Calculated properties

Crystal & Symmetry & System & Functional & Remark & Surface energy per unit area [J m⁻²] & experimental value \\
\hline
alpha-titanium(11$\bar{2}$0) slab & P6$_3$/mmc & thickness t = 7.3 Å & DFT-PBEsol & doubtful: it includes the strain energy of another functional's geometry & 2.2 & Ti (P63/mmc): mean surface energy 1.7 J/m² \\